Within r²SCAN, substitutional Sb on Si sites at the (011) twin boundary of MnP-type NiSi (substituting for Si 2.0 Å from the boundary plane, one solute atom per 0.66 nm²) (remark: not checked against measurements) is found to have a solute binding energy relative to a substitutional site in bulk NiSi, negative if bound of -0.08 eV.